Calculated properties

With WC, we obtain for CrMoCN (P3m1, no. 156) a density of states within about 0.2 eV of the Fermi level of 0.485 states/eV per atom and a mean Fermi velocity of 4.192 10⁵ m/s.
Calculations on Ni2Al3 (P6_3/mmc, no. 194) (external pressure of 6 GPa) with MS-B86bl yield a density of states within about 0.2 eV of the Fermi level of 0.436 states/eV per atom.
Calculations on CrSn3 (I4/mmm, no. 139) with DFT (LDA) yield a density of states within about 0.2 eV of the Fermi level of 0.521 states/eV per atom, a spin polarisation near the Fermi level of 12.60 % and a largest spin moment on one atom of 4.291 μB.
Calculations on BaSrNb2O6 (Imm2, no. 44) (fixed BaSrTi2O6 cell) with optB88-vdW yield a density of states within about 0.2 eV of the Fermi level of 0.217 states/eV per atom.
With DFT-r2SCAN, we obtain for Cr2CoGe (P4/mmm, no. 123) a density of states within about 0.2 eV of the Fermi level of 0.878 states/eV per atom and a mean Fermi velocity of 2.252 10⁵ m/s.
Calculations on FeTe (Fm-3m, no. 225) (fixed GaTe cell) with PBEsol+SOC yield a density of states within about 0.2 eV of the Fermi level of 2.878 states/eV per atom, a largest spin moment on one atom of 3.088 μB and a largest orbital moment on one atom, in size of 0.222 μB. Measurements on unstrained FeTe (P4/nmm) find an ordered moment of 2.3 μB (for Fe, approximate).
Calculations on Al4N2AsSb (Pmm2, no. 25) (+1% equibiaxial strain in (100)) with DFT-PBEsol yield a density of states within about 0.2 eV of the Fermi level of 0.229 states/eV per atom.
Calculations on PbSnSe3 (P4/mbm) with DFT-r2SCAN yield a density of states within about 0.2 eV of the Fermi level of 0.273 states/eV per atom.
Calculations on Mo4CrMn3 (P4/mmm, no. 123) (+3% equibiaxial strain in (001)) with mBEEF (remark: doubtful) yield a density of states within about 0.2 eV of the Fermi level of 0.921 states/eV per atom, a spin polarisation near the Fermi level of 37.63 % and a largest spin moment on one atom of 2.976 μB.
With DFT-PBEsol, we obtain for HfTi3Si2Ge2 (Pm, no. 6) (+0.5% [001] uniaxial strain) a density of states within about 0.2 eV of the Fermi level of 0.302 states/eV per atom, an energy relative to the unstrained cell of 0.196 meV/atom and a uniaxial stress, positive in tension of 0.775 GPa.
With WC, we obtain for YSc2GaC (P4/mmm, no. 123) (fixed YSc2AlC cell) a density of states within about 0.2 eV of the Fermi level of 0.263 states/eV per atom.
With DFT-PBEsol, we obtain for La2NBi (P4/nmm) a density of states within about 0.2 eV of the Fermi level of 0.142 states/eV per atom.
With DFT-HSE06, we obtain for PdPtZnTe6 (P312, no. 149) (fixed PdPtNiTe6 cell) a density of states within about 0.2 eV of the Fermi level of 0.370 states/eV per atom.
With DFT-r2SCAN, we obtain for TaVSi2As2 (P4mm, no. 99) (+3.6% biaxial strain parallel to (110), zero out-of-plane strain) a density of states within about 0.2 eV of the Fermi level of 0.249 states/eV per atom, an energy relative to the unstrained cell of 45.65 meV/atom and a mean in-plane stress, positive in tension of 12.04 GPa.
With MGGAC, we obtain for TiCo4Al3 (I4/mmm, no. 139) (external pressure of 6 GPa) a density of states within about 0.2 eV of the Fermi level of 0.477 states/eV per atom, a spin polarisation near the Fermi level of 67.24 % and a largest spin moment on one atom of 0.551 μB.
Calculations on ZrAu2Al (P63/mmc) (-2.4% biaxial strain in the (0001) plane, other dimensions held) with DFT (LDA) yield a density of states within about 0.2 eV of the Fermi level of 0.516 states/eV per atom, an energy relative to the unstrained cell of 26.52 meV/atom and a mean in-plane stress, positive in tension of -10.62 GPa.
With DFT (LDA), we obtain for AlCu7 (P2/m, no. 10) a density of states within about 0.2 eV of the Fermi level of 0.285 states/eV per atom.
Calculations on B5N3As2 (Cm, no. 8) (-1% equibiaxial strain in (001)) with v2-sregTM yield a density of states within about 0.2 eV of the Fermi level of 0.019 states/eV per atom.
Calculations on NiPtAl2 (P4/mmm, no. 123) with LDA (VWN) yield a density of states within about 0.2 eV of the Fermi level of 0.414 states/eV per atom and a mean Fermi velocity of 6.637 10⁵ m/s.
Calculations on L10 VRh (external pressure of 6 GPa) with WC yield a density of states within about 0.2 eV of the Fermi level of 1.070 states/eV per atom and a mean Fermi velocity of 4.462 10⁵ m/s.
Calculations on SrMgIn2Ga2 (P-3m1, no. 164) with DFT-r2SCAN yield a density of states within about 0.2 eV of the Fermi level of 0.445 states/eV per atom.
Calculations on La2Pd4Pt2Al (C2/m) (+3.6% uniaxial strain along [001], other dimensions held) with DFT-PBEsol yield a density of states within about 0.2 eV of the Fermi level of 0.384 states/eV per atom, an energy relative to the unstrained cell of 12.83 meV/atom and a uniaxial stress, positive in tension of 5.969 GPa.
With optB88-vdW, we obtain for NbS (P-6m2) (+2.25% biaxial strain in the (0001) plane) a density of states within about 0.2 eV of the Fermi level of 0.695 states/eV per atom, a mean Fermi velocity of 5.074 10⁵ m/s, an energy relative to the unstrained cell of 14.64 meV/atom and a mean in-plane stress, positive in tension of 6.113 GPa.
Calculations on Ca2IrAlO6 (C2/m, no. 12) with DFT-r2SCAN yield a density of states within about 0.2 eV of the Fermi level of 0.312 states/eV per atom, a spin polarisation near the Fermi level of -92.76 % and a largest spin moment on one atom of 1.083 μB.
With DFT-HSE06, we obtain for Cs3In3Sb2 (R-3m, no. 166) (remark: doubtful: the average over energy may be far from the value at the Fermi level itself, and can even change the other way) a density of states within about 0.2 eV of the Fermi level of 0.921 states/eV per atom.
With DFT-r2SCAN, we obtain for Ti2Ni3Rh3 (R-3m, no. 166) a density of states within about 0.2 eV of the Fermi level of 0.810 states/eV per atom.
Calculations on Ta3WB3 (R3m, no. 160) (+1.5% [0001] uniaxial strain) with MS1 yield a density of states within about 0.2 eV of the Fermi level of 0.415 states/eV per atom.
Calculations on LaFeIrAsP (C222, no. 21) with DFT-PBEsol yield a density of states within about 0.2 eV of the Fermi level of 0.551 states/eV per atom.
Calculations on Hf2VS2Se4 (P-3m1) (+1.6% uniaxial strain along [0001]) with rVV10 yield a density of states within about 0.2 eV of the Fermi level of 0.250 states/eV per atom, a spin polarisation near the Fermi level of 78.19 %, a largest spin moment on one atom of 1.245 μB, an energy relative to the unstrained cell of 0.621 meV/atom and a uniaxial stress, positive in tension of 0.559 GPa.
Calculations on Pt2Ni2AgRu3 (I4mm, no. 107) (fixed Pt2Ni2CuRu3 cell) with DFT-HSE06 yield a density of states within about 0.2 eV of the Fermi level of 0.840 states/eV per atom.
Calculations on Mg3Pt3Al2 (Immm) (on the lattice of Mg3Pt3Zn2) with DFT (LDA) yield a density of states within about 0.2 eV of the Fermi level of 0.351 states/eV per atom.
Calculations on BaRhTeO6 (P312, no. 149) with LDA+SOC yield a density of states within about 0.2 eV of the Fermi level of 0.620 states/eV per atom, a largest spin moment on one atom of 0.544 μB and a largest orbital moment on one atom, in size of 0.164 μB.